Simulation summary

ThCr2Si2-type ScCo2Si2 was studied in DFT-r2SCAN, where its net magnetic moment μ equals 0.00 Bohr magnetons per atom.
Within DFT-r2SCAN, the (211) surface plane of C15 Au2Bi is found to have a surface energy γ of 0.69 J m⁻².